Simulation summary

Calculations on GaLaTe2 (space group Cmcm, No. 63) with r2SCANh yield a net magnetic moment of 0.0 μB/atom.

Calculations on Mo3W (1 1 0) (space group Fm-3m, No. 225) with the study of adsorption in HSE06+D4 (starting from r2SCAN's structures) yield an adsorption energy of O by HSE06+D4 of -1.96 eV.

With r2SCAN+rVV10, we obtain for Rh3La6Te (space group P2_1/m, No. 11) a formation energy of -0.9 eV/atom.

Calculations on CaHfIr2 (space group P4/mmm) with DFT (PBEsol) yield a bulk modulus of 136 GPa.

Calculations on Ga17PtNb36C18 (space group P-6m2, No. 187) with DFT (r2SCAN) yield a net magnetic moment of 0.0 μB/atom.

With TDDFT on the F centre (PBE0, in an embedded cluster), we obtain for Rb4OI2 (space group I4/mmm, No. 139) a mean energy of the F centre's absorption band by TDDFT of 1.84 eV, a photon energy of the lowest part of the F centre's band by TDDFT of 1.78 eV and a splitting of the F centre's band by TDDFT of 0.18 eV.

Calculations on Ga20Ag3LiS32 (space group I-42m, No. 121) with hybrid DFT (HSE06) yield a net magnetic moment of 0.0 μB/atom.

Calculations on Fe2Co5Be (space group Pbam) with DFT (r2SCAN) yield a formation energy of 0.0 eV/atom.

With r2SCAN+rVV10, we obtain for MgHg2Se3 (space group Cc) a bulk modulus of 52 GPa.

With r2SCAN+rVV10, we obtain for Sn2Zn2As3N (space group C2, No. 5) a formation energy of -0.1 eV/atom.

With DFT (r2SCAN), we obtain for BaGd2O4 (space group Pnma) an elongation of the equilibrium shape of 1.1, a flatness of the equilibrium shape of 1.088, a share of the equilibrium shape on its main form of face of 23 %, a mean surface energy of the equilibrium shape of 1.01 J/m², a formation energy of a 5 nm particle of -3.348 eV per atom and a sphericity of the equilibrium shape of 0.93.

With DFT (r2SCAN), we obtain for PuCu4Ga (space group Cmmm) a density of 10.26 g/cm³, an energy above competing phases of -12 meV/atom, a cohesive energy of 3.81 eV/atom and a states at Fermi level of 0.61 per eV per atom.

Calculations on Cu2NdGe2 (1 0 3) (space group I4/mmm, No. 139) with DFT (r2SCAN) yield a surface energy of 1.1 J/m2.

Calculations on an interstitial Cl atom (Cl_i) in Hf3BN2 (space group Immm, No. 71) with DFT (r2SCAN) (remark: with one N atom pushed out of its site, with the framework broken) yield a binding energy of one added Cl atom of -4.22 eV.

With the study of doping limits (r2SCAN, against HSE06's band edges), we obtain for Ba2PCl (space group R-3m) a p-type doping limit above the valence-band top of 0.78 eV and a n-type doping limit below the conduction-band bottom of -0.692 eV.

With r2SCAN+rVV10, we obtain for Hg4Cs3 (space group Immm, No. 71) a bulk modulus of 11 GPa.